Calculated properties

orthorhombic ordered Sr₀.₅Ca₀.₅TiO₃ (space group #26), (100) surface plane, outermost layer SrO, subsurface O, from the bulk band edges; r²SCAN; ionization potential 3.70 eV